Computed values

At the r2SCAN+rVV10 level, P-3m1 CaMg2Sb2(0001) with a Pm-3m ScPt(111) overlayer (remark: this method failed a lab check: work of separation) shows an ideal work of separation of 1.99 J/m2.